First-principles data

According to r2SCAN, AlW2 (Fmmm) has a softest optical mode frequency at q = 0 (negative if unstable) of -57.40 cm⁻¹.
According to PBE, zinc-blende InP (F-43m) (-1% biaxial strain in the (001) plane) has a softest optical mode frequency at q = 0 (negative if unstable) of 286.1 cm⁻¹.
At the PET-OMat-S (machine-learned potential) level, niobium cobalt silicide (NbCoSi<sub>2</sub>) (P4/mmm) shows a softest optical mode frequency at q = 0 (negative if unstable) of -109.6 cm⁻¹.
According to PBEsol+D3(BJ), a two-dimensional (2D) nanosheet of gallium telluride (GaTe) (uniaxially strained in-plane by +2%, normal to a shortest lattice vector) has a softest optical mode frequency at q = 0 (negative if unstable) of 39.42 cm⁻¹.
At the PET-MAD-S 1.6 (machine-learned potential) level, LaAgAl<sub>3</sub> intermetallic (I4mm) (at the lattice parameters of LaCuAl<sub>3</sub>) shows a softest optical mode frequency at q = 0 (negative if unstable) of 90.25 cm⁻¹.
According to MACE-MPA-0 (machine-learned potential), RhNiAl2 (P4/mmm) (+2.4% uniaxial strain along [001], other dimensions held) has a softest optical mode frequency at q = 0 (negative if unstable) of 117.4 cm⁻¹.
According to PBEsol, 15R-ZnS (R3m) (under 9 GPa pressure) has a softest optical mode frequency at q = 0 (negative if unstable) of 43.21 cm⁻¹, a mean electronic dielectric constant ε<sub>∞</sub> of 6.093, a polarization-averaged long-wavelength refractive index of 2.469 and a birefringence Δn (n<sub>e</sub> − n<sub>o</sub>) of 0.015. In the lab, ZnS (phase not stated) at ambient pressure shows a refractive index of 2.36 (at 600 nm). In the lab, ZnS (wurtzite, P63mc) at ambient pressure shows a size of the birefringence of 0.02. In the lab, ZnS (zincblende, F-43m) at ambient pressure shows an electronic permittivity of 5.07.
According to PET-OMAD-S+D3(BJ) (machine-learned potential), Cs2HF (R-3m) (+2.4% uniaxial strain along [0001], other dimensions held) has a softest optical mode frequency at q = 0 (negative if unstable) of 41.53 cm⁻¹.
According to MACE-MPA-0 (machine-learned potential), Ti<sub>2</sub>MoNi intermetallic (P4/mmm) has a softest optical mode frequency at q = 0 (negative if unstable) of 120.7 cm⁻¹.
At the SevenNet-0 (machine-learned potential) level, ordered Hg<sub>0.25</sub>Zn<sub>0.75</sub>O (P3m1) shows a softest optical mode frequency at q = 0 (negative if unstable) of 23.52 cm⁻¹.
At the PBE level, tungsten phosphide (WP) (P-6m2) shows a softest optical mode frequency at q = 0 (negative if unstable) of 389.1 cm⁻¹.
According to SevenNet-0 (machine-learned potential), hafnium tungsten oxide (HfWO<sub>5</sub>) (Amm2) has a softest optical mode frequency at q = 0 (negative if unstable) of -85.27 cm⁻¹.
According to GFN1-xTB (tight binding), a sheet of Mo2SSe3 (+1.5% biaxial strain in its plane) has a softest optical mode frequency at q = 0 (negative if unstable) of 89.48 cm⁻¹.
According to SevenNet-0 (machine-learned potential), ErNbInC (P63mc) has a softest optical mode frequency at q = 0 (negative if unstable) of 32.64 cm⁻¹.
At the PBE level, ordered In<sub>0.5</sub>Ga<sub>0.5</sub>Sb (P3m1) (under uniaxial strain of -3% in the [1-100] direction) shows a softest optical mode frequency at q = 0 (negative if unstable) of 31.14 cm⁻¹.
At the GFN1-xTB (tight binding) level, B<sub>2</sub>NP (P3m1) (under uniaxial strain of +2% in the [0001] direction) shows a softest optical mode frequency at q = 0 (negative if unstable) of 272.7 cm⁻¹.
According to PBE+D3(BJ), GaSbSeTe<sub>2</sub> (R3m) has a softest optical mode frequency at q = 0 (negative if unstable) of 35.05 cm⁻¹.
According to PET-OMat-S+D3(BJ) (machine-learned potential), ordered Ge<sub>2.5</sub>Si<sub>0.5</sub>N<sub>4</sub> (R-3m) has a softest optical mode frequency at q = 0 (negative if unstable) of 150.4 cm⁻¹.
At the PBE+D3(BJ) level, Mg<sub>2</sub>AsCl (R3m) shows a softest optical mode frequency at q = 0 (negative if unstable) of 61.30 cm⁻¹.
According to PBEsol, tungsten oxide (WO<sub>3</sub>) (P4/nmm) (ε<sub>biax</sub> = +0.75% in the (001) plane) has a softest optical mode frequency at q = 0 (negative if unstable) of -199.8 cm⁻¹.
According to GFN1-xTB (tight binding), ordered Sn<sub>0.5</sub>Ge<sub>0.2</sub>Si<sub>0.3</sub> (R3m) has a softest optical mode frequency at q = 0 (negative if unstable) of 19.63 cm⁻¹.
According to PBE, InGaAsSb (Pmm2) has a softest optical mode frequency at q = 0 (negative if unstable) of 49.57 cm⁻¹.
At the PBE level, ScAlN2 (P3m1) shows a softest optical mode frequency at q = 0 (negative if unstable) of 201.7 cm⁻¹, a mean electronic dielectric constant ε<sub>∞</sub> of 5.878, a polarization-averaged long-wavelength refractive index of 2.424 and a birefringence Δn (n<sub>e</sub> − n<sub>o</sub>) of -0.008.
According to EAM (force field), TiMoAl<sub>4</sub> intermetallic (Amm2) (remark: doubtful: it relaxed to a cell whose proportions differ from the given one's by over 8%) has a softest optical mode frequency at q = 0 (negative if unstable) of 108.3 cm⁻¹.